DFT results

At the r²SCAN level, ZrCuPS (P3m1) shows a net magnetic moment μ of 0.00 μB/atom.
According to r²SCAN, LiCd2InSb4 (Pc) has a net magnetic moment μ of 0.00 μB/atom.
According to GGA-PBEsol, ScBeB (P6₃/mmc) has a net magnetic moment μ of 0.00 μB/atom.
According to HSE06, Rb₂AgSbTe₄ (I4̄2m) has a net magnetic moment μ of 0.00 μB/atom.
At the r²SCAN+U level, CoRh2O4 (P21/m) shows a net magnetic moment μ of 0.00 μB/atom.
At the r²SCAN level, Pt₃B₂S₆ (P6/m) shows a net magnetic moment μ of 0.00 μB/atom.
At the r²SCAN+D4 level, ordered GaTe₀.₂₅Se₀.₇₅ (P3m1) shows a net magnetic moment μ of 0.00 μB/atom.
According to r²SCAN, Cd₃Ga₂Si₂As₂P₂S₄ (Pc) has a net magnetic moment μ of 0.00 μB/atom.
At the r²SCAN+rVV10 level, Mg₅Zn(NO₃)(OH)₇F₄ (P2₁) shows a net magnetic moment μ of 0.00 μB/atom.
According to HSEsol, CoAl(BO₃)₂ (R3̄) has a net magnetic moment μ of 0.00 μB/atom.
At the r²SCAN+rVV10 level, Na₂InGaSn₄ (P2₁) shows a net magnetic moment μ of 0.00 μB/atom.
According to r²SCAN+rVV10, CdZnSb₄O₈ (P2) has a net magnetic moment μ of 0.00 μB/atom.
According to r²SCAN+rVV10, Y2SbTe3 (P-4m2) has a net magnetic moment μ of 0.00 μB/atom.
At the rev-vdW-DF2 level, ZrMo8O26 (P-1) shows a net magnetic moment μ of 0.00 μB/atom.
According to r²SCAN, Sc₃Os₃Ge₂B (P6̄2m) has a net magnetic moment μ of 0.00 μB/atom.
At the r²SCAN level, tungsten trioxide (WO₃) (I4̄3m) shows a net magnetic moment μ of 0.00 μB/atom.
According to r²SCAN+D4, bismuth sulfide (Bi₂S₃) (P3̄m1) has a net magnetic moment μ of 0.00 μB/atom.
At the HSE06+D3 level, lanthanum difluoride (LaF₂) (P6₃/mmc) shows a net magnetic moment μ of 0.00 μB/atom.
According to r²SCAN+U, Cu5ZnTi4Ta4O24 (P222) has a net magnetic moment μ of 0.03 μB/atom.
According to r²SCAN, Be₂NiO₃ (P4̄m2) has a net magnetic moment μ of 0.00 μB/atom.
At the r²SCAN level, Ba₃Hf₂TiS₉ (P6₃/mmc) shows a net magnetic moment μ of 0.00 μB/atom.
At the r²SCAN level, Ta9WGa6C2 (P312) shows a net magnetic moment μ of 0.00 μB/atom.
At the HSE06 level, Ge2SiO6 (P42/mnm) shows a net magnetic moment μ of 0.00 μB/atom.
According to r²SCAN, Ba₁₁AlSb₃As₆ (Iba2) has a net magnetic moment μ of 0.00 μB/atom.